Computed values

Formula  Symmetry  Functional  Real part of the dielectric function at 633 nm  Imaginary part of the dielectric function at 633 nm
NiSe2Br  C2/m  r2SCAN+rVV10  0.62  16
CaRhPd  Imma  r2SCAN  -11  17
Mg2Rh4Ga3  C2/m  r2SCAN  0.34  19
NbVCSe2  P3m1  r2SCAN+rVV10  9.4  16
Ca2Ni2In  C2/c  r2SCAN  -7.3  16
Pd3Au2Sn2  R-3m  r2SCAN  -2.8  13
Ni4Pt3  I4/mmm  r2SCAN  -16  19
Co3PtAl4  P4/mmm  r2SCAN  -0.11  15